Compound	Space group	System	Method	Remark	Electron affinity [eV]
Sr2HfSnO6(100)	#87	11.4 Å thick layer	GGA-PBEsol	-	3.39
corundum-type divanadium trioxide(11-20)	#167	7.2 Å thick layer	HISS	doubtful	4.21
CaBiO2I(100)	#107	8.0 Å thick layer	r²SCAN	-	2.85
M-yttrium orthotantalate(110)	#15	14.2 Å thick layer	HSE	-	1.02
AgAs2(001)	#14	11.6 Å thick layer	r²SCAN	-	4.80
Mg2C3	C2/m	(010) surface, 7.0 Å film	r2SCAN+rVV10	-	2.33
Cs2RbScF6	-	(110)-oriented slab, about 13 Å thick, orientation given in the ordered crystal's axes, with bromine in place of the outermost fluorine	GGA-PBEsol	-	2.52
Ca5S4Se(010)	#12	8.0 Å thick layer	HSE	-	1.87
barium hexafluorostannate(001)	#225	9.1 Å thick layer	DFT-LDA	-	3.83
Ga2BN2P(100)	#44	9.6 Å thick layer	PBEsol+D3(BJ)	-	3.68
MgZn3SeTe3	Cm	(010) surface, 10.7 Å film	HSE	-	3.24
trilithium tantalate(010)	#12	7.6 Å thick layer	HSE	-	4.35
SiGe(100)	#58	H-terminated 11.1 Å slab	DFT-LDA	-	3.65
In2Ga2S3Se3(100)	#5	4.8 Å thick layer	r²SCAN	-	5.10
RhTeBr	-	2D sheet	HISS	-	4.06
Si4C3Ge(100)	#31	8.0 Å thick layer	GGA-PBEsol	-	4.61
Mo2SSeTe2	-	2D sheet	N12	doubtful	3.69
Sn3S2Se4	-	2D sheet	GGA-PBEsol	-	5.22
Na3Sr2CaSb2Bi(010)	#38	13.9 Å thick layer	GGA-PBEsol	-	2.33
Pb4S3Se(010)	#11	10.5 Å thick layer	HSE	-	3.57
AgZnVO4(100)	#82	5.1 Å thick layer	PBEsol+U	-	4.21
Cs2CuAuCl2Br4(100)	#139	11.2 Å thick layer	HSEsol	-	4.98
HgSbTeI(010)	#8	6.4 Å thick layer	DFT-LDA	-	4.25
cesium tribromocuprate(II)	#139	(100)-oriented surface, 11.0 Å thick layer	GGA-PBEsol	-	5.82